Calculated properties

[r2SCAN] Ge vacancy with added 3 H near the interface of pseudomorphic Si0.5Ge0.5 on Si(001), 3.5 Å into the Si0.5Ge0.5 from interface 1 (remark: one site in one model; not checked against measurements): energy released on binding 3 free H atoms at constant charge -1 = 8.34 eV, binding energy vs. 3 free H atoms (bound if > 0), Fermi energy at the centre of the Si0.5Ge0.5 gap = 8.33 eV, energy to remove 3 H atoms to the free-atom limit, Fermi level at the bottom of the Si0.5Ge0.5 conduction band = 8.12 eV
[PBEsol] amorphous InGaZnO4 with 6.9 OH/nm², band of the bend of OH bonded to In and Zr (the highest in wavenumber of 3 such; one mode per cell) at the reacting site after the step O-ZrCl3* + H2O → O-ZrCl2(OH)* + HCl (earlier: ZrCl4 binds at O-H and loses Cl as HCl), 1.2 nm² cell (remark: such values missed their lab check in r2SCAN+rVV10; one small patch, and a learned potential made the glass; other bonds also changed, which the equation doesn't show; the product may have lower forms): ν̃_harm = 1134 cm^-1
[HSE06] monoclinic HfO2, complex formed by substitutional Al on the Hf site and substitutional Sc on the Hf site, charge -1, spin 1/2, about C1 symmetry, nucleus: Hf with 7 O at 2.07 to 2.22 Å, 3.14 Å from the atom with the most spin (remark: this charge is never the stable one; the isotropic part lacks core polarization): A_iso(¹⁷⁷Hf) = -7.38 MHz, axial part (A∥ − A_iso)/2 of the ¹⁷⁷Hf hyperfine tensor = -0.30 MHz
[r²SCAN+rVV10] perovskite-type PbTiO3, (110) film at 0% biaxial strain, space group P1 (remark: not checked against measurements): energy of the strained cell relative to the stress-free cell = 24.9 meV per formula unit, ½(σ11 + σ22) in the film plane (positive when tensile) = 2.2 GPa
[r²SCAN+rVV10//rev-vdW-DF2] Mo(CH2CHCH2)4* + O* → Mo(CH2CHCH2)3(CH2CHCH)* + OH* on Mo(110) (9.1 O/nm² precoverage), 1.75 nm² cell (remark: the same calculation in rev-vdW-DF2 missed its lab check on clean surfaces' barriers; it binds differently on the clean surface; the clean surface's cell may differ in width): transition-state energy relative to that on the clean surface, both referenced to the gas phase = 1.80 eV
[r²SCAN+rVV10] Ge(100)(2×1)-I, one I atop each dimer atom, etch step (*Ge)2(*GeI)GeI + Br(g) → (*Ge)2GeIBr + *GeI• (Br• breaking the Ge-Ge dimer bond), 1.28 nm² cell (remark: this method missed its lab check on barriers; its electronic state is in doubt; semilocal DFT tends to lower or remove radicals' barriers; the etchant has already bound at the start; the saddle may be that of another motion): Ea (relative to an intermediate) = 0.25 eV
[transition-state theory on rev-vdW-DF2//r²SCAN+rVV10] SiO2(101) (α-cristobalite) with 4.9 F nm⁻², ligand transfer F* + HfCl4 → Cl* + HfFCl3, which hands Cl to a top Si atom (originally bonded to 3 O and 1 F), 1.63 nm² cell (remark: r2SCAN+rVV10 missed its lab check on barriers; a higher saddle may lie on the way): log10 r (r in s⁻¹ per free site) from the gas phase at 1 Torr, 150 °C = -8.9, log10 r (r in s⁻¹ per free site) from the gas phase at 1 Torr, 250 °C = -7.1, log10 r (r in s⁻¹ per free site) from the gas phase at 1 Torr, 350 °C = -6.0, log10 of the rate constant (s⁻¹) from the adsorbed state at 150 °C = -0.1, log10 of the rate constant (s⁻¹) from the adsorbed state at 250 °C = 2.2, log10 of the rate constant (s⁻¹) from the adsorbed state at 350 °C = 3.7
[rev-vdW-DF2] solid Y(C10H10F7O2)3(bipy) (C10H10F7O2 has SMILES CC(C)(C)C(=O)C=C([O-])C(F)(F)C(F)(F)C(F)(F)F), molecular crystal, space group P21/c, 4 formula units per primitive cell, hypothetical packing copied from the Dy analogue: ρ_calc = 1.632 g/cm³, unique-axis lattice constant = 20.408 Å
[r²SCAN with HSE06 band edges] HfZrO4 (#4), substitutional Pd on the Hf site, an ordered alloy, in the growth that favours it most, with chemical potentials relative to the elements of -0.08 eV for Pd and -9.21 eV for Hf (remark: not checked against measurements): E_form (EF at midgap) = 1.23 eV
[r²SCAN ΔSCF on r²SCAN+rVV10 geometries] O(2×2)/Ru(0001) surface with hcp-site O at 1/4 ML coverage, C atom (bonded to 2 H and 2 C; one of 2 alike) of intact adsorbed BuNH2, coverage 0.99 per nm² (remark: not checked against measurements; the hole is probably overscreened in this small cell): core-level C 1s binding-energy shift (relative to C bonded to 2 H and 2 C in gaseous BuNH2, a mean over 2 such atoms, after adding the adsorbate-free surface's work function) = -0.41 eV, final-state (screening) part of the C 1s shift (relative to C bonded to 2 H and 2 C in gaseous BuNH2, a mean over 2 such atoms, after adding the adsorbate-free surface's work function) = -1.44 eV
[r²SCAN ΔSCF on r²SCAN+rVV10 geometries] hydroxylated alpha-phase Al2O3 (0001) with 15.3 × 10¹⁴ bridging OH groups per cm², Cl atom (bonded to Sn; accepting 2 H bonds from O; one of 2 alike) of intact adsorbed SnCl2, coverage 0.73 per nm² (remark: its lab check passed, but had no case like this): EB(Cl 2p3/2) (adsorbate-free surface E_vac = 0, calibrated to one experimental line) = 202.18 eV
[DD-r²SCAN] zinc-blende CdTe (F-43m), Ru on Cd's site, net spin 3 μB at charge +1 and 4 μB at charge 0, in a metastable form at charge +1 (remark: a lower electronic state was found): mass-weighted displacement ΔQ between charge states +1 and 0 = 5.45 amu^½ Å, largest atom displacement on changing charge state, +1/0 = 0.16 Å
[optB88-vdW//rev-vdW-DF2] Si3H8 on Ni/Si-terminated NiSi(111) with 1.7 preadsorbed CH2CHCH2 per nm², 1.16 nm² cell (remark: the same calculation in rev-vdW-DF2 missed its lab check on clean surfaces; an adsorbed state may be short-lived): weakening of adsorption relative to the clean surface (positive if weaker) = -0.09 eV
[r²SCAN+rVV10] interstitial H near the interface of amorphous Al2O3 on monolayer MoS2, 0.4 Å into the monolayer MoS2 from interface 2, bonded to 1 O at charge +1, bonded to 1 Al at charge -1 (remark: one site in one model; a metastable level in HSE06; not converged with the cell's size; its depth differs with its charge; the same calculation in HSE06 missed its lab check): thermodynamic charge transition level ε(0/-1) relative to the valence band maximum of monolayer MoS2 = 0.07 eV
[HSE06 ΔSCF on r²SCAN geometries] indium gallium oxide (amorphous, 2 In per 1 Ga), nearest metal to an H on metal at an O vacancy holding two H (charge 0) (remark: not checked against measurements; a learned potential made the glass; some sites aren't minima in HSE06; some sites include a lasting rearrangement of the glass): ΔEB(Ga 2p) relative to the Ga average in the defect-free film (mean of 9 sites where the atom is Ga) = -0.08 eV, lowest Ga 2p chemical shift from the mean gallium binding energy in the defect-free film (9 sites where the atom is gallium) = -0.42 eV, Eb(Ga 2p, highest of 9 Ga sites) − Eb(Ga 2p, defect-free film mean) = 0.42 eV, 1σ spread of the Ga 2p core-level binding-energy shift over 9 sites where that atom is Ga = 0.28 eV, Ga 2p XPS binding energy shift from the gallium average of the defect-free film, mean of the 5 sites coordinated to 3 O and 1 H = 0.00 eV, Ga 2p XPS binding energy shift from the gallium average of the defect-free film, mean of the 4 sites coordinated to 4 O and 1 H = -0.18 eV
[harmonic transition-state theory on RPBE//rev-vdW-DF2] the reaction Si2H6* → SiH3SiH2* + H* on Co/Si-terminated CoSi(100) precovered with 2.6 acac per nm², 1.56 nm² cell, acac: acetylacetonate (remark: the surface itself rearranges; the layer rearranges into a higher form than its reference, and a lower one may exist; it may split as it lands; the reactant is unbound in this method, so this means little): log10 of the forward rate constant in s⁻¹ at 200 °C = 11.9, log10 of the forward rate constant in s⁻¹ at 300 °C = 12.1, log10 of the forward rate constant in s⁻¹ at 400 °C = 12.3
[G0W0@ωB97X-D3(BJ)//ωB97X-D3(BJ)] gaseous Sn(OEt), name: ethoxotin (remark: not checked against measurements): binding energy of occupied level 1, counted from the highest, with levels of like energy grouped = 6.7 eV, binding energy of occupied level 2, counted from the highest, with levels of like energy grouped = 9.9 eV, binding energy of occupied level 3, counted from the highest, with levels of like energy grouped = 10.2 eV, binding energy of occupied level 4, counted from the highest, with levels of like energy grouped = 10.2 eV, binding energy of occupied level 5, counted from the highest, with levels of like energy grouped = 11.9 eV, binding energy of occupied level 6, counted from the highest, with levels of like energy grouped = 12.4 eV
[PBE0-D3(BJ) on r²SCAN+rVV10 geometries] amorphous La2Si2O7 network, reaction Si-O + HBr → Si-Br + H-O of one molecule with one Si-O bond, lowest found in a search over such bonds (remark: barely checked against measurements; a learned potential made the glass; probably about 0.2 eV too low, to judge by coupled cluster on molecules; the search is unsure in glasses with a metal; the molecule may have easier ways to react): E(TS) − E(free molecule) − E(empty glass) = 1.15 eV
[LAK on r²SCAN geometries] amorphous indium gallium zinc oxide with an atomic ratio of In:Ga:Zn = 3:2:1, O atom (bonded to 3 In and 1 Zn; 3.24 Å from the defect) at an O vacancy holding one H (charge +1; as H on metal; the missing O was bonded to 1 In, 1 Ga and 1 Zn; nearest metals Ga at 1.8 Å, Zn at 1.9 Å, In at 2.3 Å, Ga at 3.2 Å and Ga at 3.5 Å) (remark: such values missed their lab check; a learned potential made the glass): oxygen-17 quadrupolar coupling C_Q = 2.85 MHz
[optB88-vdW//rev-vdW-DF2] reaction Rh(EtCp)(chd)* → Rh(EtCp)* + chd* on Rh(111) precovered with 7.6 O per nm², 1.57 nm² cell, chd: 1,3-cyclohexadiene (remark: the same calculation in rev-vdW-DF2 missed its lab check on clean surfaces' barriers; the layer rearranges into a lower form than its reference; includes a transfer of charge that depends on the cell, and is probably overstated; the layer has a lower arrangement that the search missed; counts from the reactant's rearranged layer; the top may be too high, as its layer is in a higher form than the reactant's; the search may have missed a lower arrangement of the layer; DFT didn't follow the whole path): activation energy from the adsorbed reactant = 0.74 eV
[LAK on r²SCAN geometries] amorphous indium gallium zinc oxide with an atomic ratio of In:Ga:Zn = 1:1:2, In atom (neighbours O at 2.04, 2.05, 2.07 and 2.14 Å; nearest metal Zn at 3.03 Å; 2.16 Å from the defect) at an O vacancy (charge +2; the missing O was bonded to 1 In, 1 Ga and 1 Zn; nearest metals In at 2.2 Å, Ga at 2.3 Å, Zn at 2.4 Å, Zn at 3.2 Å and Zn at 3.3 Å) (remark: such values missed their lab check, which had only other elements; a learned potential made the glass): QCC C_Q for In-115 = 342 MHz, quadrupolar asymmetry parameter ηQ = 0.81
[r2SCAN] indium gallium oxide (amorphous, 1 In per 5 Ga), O atom (bonded to 3 In and 1 Ga; 3.71 Å from the defect) at an O vacancy with one H 2.8 Å away (charge -1; as H on metal; the missing O was bonded to 3 Ga; the metals nearest to the vacant site are Ga at 1.5 Å, Ga at 1.7 Å, Ga at 2.2 Å, Ga at 3.2 Å and Ga at 3.3 Å) (remark: not checked against measurements; a learned potential made the glass; metals trap two of the electrons, and in HSE06 such forms are almost never as stable as charge +1; without the cell's charged background, about 0.2 eV higher per unit of positive charge; with the core hole its sign may differ): initial-state O 1s binding energy relative to the average for oxygen in the defect-free film = 0.18 eV, O 1s BE shift (initial state only, same atom, defective minus pristine) = -0.03 eV
[one-shot HSE06 on r²SCAN+rVV10 orbitals and geometries] substrate-free Hf0.5Zr0.5O2 film 6 cation layers thick, cut parallel to the (001) plane of the monoclinic P21/c crystal, Hf and Zr in alternate planes, 2×1 cell, bare, doped with 1 La for Hf and 1 F for O per 53 Å² cell, dopants in the middle layers (remark: not checked against measurements; the k-mesh can miss a band edge): ionisation potential at the surface with the higher vacuum level before doping = 8.56 eV, IE at the face with the lower vacuum level in the undoped film = 8.12 eV, χ, face with the higher vacuum level pre-doping = 3.32 eV, electron affinity on the side that had the lower vacuum level in the undoped film = 2.88 eV, calculated band gap (counting any surface states) = 5.2 eV
[CCSD(T) with measured sublimation enthalpies and rev-vdW-DF2's formation energy of the solid] reaction Ti(CH3)2Cp2(g) + 2/3 Si3H8(g) → TiSi2(s) + 4 CH3CCH(g) + 8/3 H2(g): reaction enthalpy ΔH at T = 298 K = 4.88 eV